First-principles data

DFT (PBEsol) gives RuAl2 (I4/mmm) (+0.75% biaxial strain in the (100) plane) an energy relative to the unstrained cell of 1.509 meV/atom and a mean in-plane stress, positive in tension of 2.442 GPa. MACE-MPA-0 (machine-learned potential) predicts that Y$_4$AuZn (P4/mmm) (biaxially strained by +1.2% in the (001) plane) has an energy relative to the unstrained cell of 1.793 meV/atom and a mean in-plane stress, positive in tension of 0.886 GPa. HSE06 hybrid DFT predicts that Sr$_3$Ga$_3$Ge$_2$TaO$_{14}$ (P321) (+3% biaxial strain parallel to (0001), zero out-of-plane strain) (remark: doubtful: two programs disagree under PBEsol) has an energy relative to the unstrained cell of 15.34 meV/atom. PET-OMat-S (machine-learned potential) gives Ir$_3$Fe$_3$Cu$_2$ (Cmmm) (-3.6% biaxial strain parallel to (001), zero out-of-plane strain) an energy relative to the unstrained cell of 37.91 meV/atom and a mean in-plane stress, positive in tension of -10.71 GPa. r2SCANh predicts that PbSn2Se3 (Immm) (+0.75% biaxial strain in the (001) plane) has an energy relative to the unstrained cell of 1.221 meV/atom and a mean in-plane stress, positive in tension of 1.027 GPa. r2SCAN meta-GGA predicts that A15 Mo3Si (Pm-3n) (-1.5% uniaxial strain along [001]) has an energy relative to the unstrained cell of 4.760 meV/atom and a uniaxial stress, positive in tension of -6.919 GPa. PET-OMat-S (machine-learned potential) predicts that ZrNi4Sb (F-43m) (+2.4% biaxial strain in the (001) plane) has an energy relative to the unstrained cell of 5.596 meV/atom and a mean in-plane stress, positive in tension of 2.783 GPa. PET-OMat-S (machine-learned potential) gives Ga$_2$Al$_2$NP$_3$ (Cm) (biaxially strained by -1% in the (100) plane) an energy relative to the unstrained cell of 2.413 meV/atom and a mean in-plane stress, positive in tension of -2.176 GPa. MACE-MPA-0+D3(BJ) (machine-learned potential) gives stibnite Sb$_2$S$_3$ (Pnma) (biaxially strained by -1.5% in the (100) plane) an energy relative to the unstrained cell of 2.829 meV/atom and a mean in-plane stress, positive in tension of -1.303 GPa. DFT (PBEsol) predicts that alpha-Bi2O3 (P21/c) (+4.5% biaxial strain in the (001) plane, other dimensions held) has an energy relative to the unstrained cell of 24.41 meV/atom and a mean in-plane stress, positive in tension of 4.543 GPa. MACE-MPA-0 (machine-learned potential) predicts that CrPt$_2$Cd (P4/mmm) (ε_[110] = -1.2%, uniaxial) has an energy relative to the unstrained cell of 0.830 meV/atom and a uniaxial stress, positive in tension of -1.377 GPa. SevenNet-0 (machine-learned potential) predicts that MnPd (P4/mmm) (biaxially strained by +1% in the (001) plane) (remark: not the ground state; doubtful: it relaxed to a cell whose proportions differ from the given one's by over 8%) has an energy relative to the unstrained cell of 0.015 meV/atom and a mean in-plane stress, positive in tension of 0.002 GPa. MACE-MPA-0 (machine-learned potential) gives RhCo2Ni (Pmm2) (+0.75% biaxial strain in the (001) plane) an energy relative to the unstrained cell of 1.557 meV/atom and a mean in-plane stress, positive in tension of 2.750 GPa. PET-MAD-S 1.6 (machine-learned potential) gives a two-dimensional structure of GeBiSbTe4 (strained +3.6% along both in-plane axes) an energy relative to the unstrained cell of 14.09 meV/atom and a mean in-plane stress, positive in tension of 2.576 N/m. MACE-MPA-0 (machine-learned potential) predicts that MnCo (Pm$\bar{3}$m) (ε_[001] = +3%, uniaxial) has an energy relative to the unstrained cell of 5.327 meV/atom and a uniaxial stress, positive in tension of 4.515 GPa. r2SCAN meta-GGA predicts that ScGaAl2O6 (P-3m1) (-1.5% uniaxial strain along [0001]) has an energy relative to the unstrained cell of 2.170 meV/atom and a uniaxial stress, positive in tension of -4.329 GPa. PET-MAD-S 1.6 (machine-learned potential) gives CaMg$_5$As$_4$ (P$\bar{3}$m1) (biaxially strained by +2% in the (0001) plane) an energy relative to the unstrained cell of 7.116 meV/atom and a mean in-plane stress, positive in tension of 2.470 GPa. SevenNet-l3i5 (machine-learned potential) gives Fe$_2$Si (P$\bar{3}$m1) (ε_[0001] = -0.8%, uniaxial) an energy relative to the unstrained cell of 0.690 meV/atom and a uniaxial stress, positive in tension of -2.616 GPa. DFT (PBEsol) gives Sr$_2$MgPd$_4$Sb$_3$ (P$\bar{4}$m2) (biaxially strained by +2.4% in the (100) plane) (remark: doubtful) an energy relative to the unstrained cell of 11.34 meV/atom. r2SCAN meta-GGA gives Sb$_2$Te$_3$ (R$\bar{3}$c) (ε_[1$\bar{1}$00] = +2%, uniaxial) an energy relative to the unstrained cell of -1.466 meV/atom and a uniaxial stress, positive in tension of -0.021 GPa. rev-vdW-DF2 gives AgAuCl4 (C2/m) (+4.5% uniaxial strain along [001], other dimensions held) an energy relative to the unstrained cell of 5.301 meV/atom and a uniaxial stress, positive in tension of 1.330 GPa. r2SCAN meta-GGA predicts that CdSiO$_3$ (P2$_1$/c) (ε_[010] = -1%, uniaxial) has an energy relative to the unstrained cell of 0.684 meV/atom and a uniaxial stress, positive in tension of -1.722 GPa. MACE-MPA-0 (machine-learned potential) predicts that CoAg$_4$Cu$_3$ (P3m1) (biaxially strained by +1.5% in the (10$\bar{1}$0) plane) has an energy relative to the unstrained cell of 3.037 meV/atom and a mean in-plane stress, positive in tension of 2.099 GPa. PET-MAD-S 1.6 (machine-learned potential) gives Hf$_2$ScN (P6$_3$/mmc) (+3% biaxial strain parallel to (10$\bar{1}$0), zero out-of-plane strain) an energy relative to the unstrained cell of 27.28 meV/atom and a mean in-plane stress, positive in tension of 7.711 GPa.